Crystal & Space group & Method & Result \\
\hline
SrCaSe2 & P4/nmm & r²SCAN+rVV10 & mean Bader basin volume (Sr) 18.8 Å³; mean Bader basin volume (Ca) 14.4 Å³; mean Bader basin volume (Se) 39.8 Å³ \\
FeTiO$_{3}$ & P1, #1 & r²SCAN+U & electron mass (at 47° from the normal to the ac plane) 4.6 m_e; electron mass (at 21° from a) 6.1 m_e; electron mass (at 12° from the normal to the ab plane) 9.2 m_e \\
Ti$_{2}$RhPd & P4/mmm, #123 & DFT (r2SCAN) & states at the Fermi level 0.88 per eV per atom \\
LaGaSe$_{2}$ & C2, #5 & hybrid DFT (HSE06) & calculated band gap 0.48 eV \\
BaIrF$_{6}$ & R$\bar{3}$, #148 & DFT (r2SCAN) & mean spins with what they induce (Ir) 1 μB \\
Fe2CoPt & I4/mmm & DFT (r2SCAN) & site moments (Fe) 3.20 μB; site moments (Co) 1.93 μB; site moments (Pt) 0.44 μB \\
BaAgScSe3 & P21/m & r²SCAN+rVV10 & electron mass (along b) 0.38 m_e; electron mass (at 6° from a) 0.43 m_e; electron mass (at 6° from the normal to the ab plane) 2.6 m_e \\
La$_{2}$Ni$_{15}$Cu$_{2}$ & R$\bar{3}$m, #166 & DFT (r2SCAN) & electrons per atom (filled shells, Cu 3d) 9.7; band centre from the Fermi level (filled shells, Cu 3d) -2.96 eV \\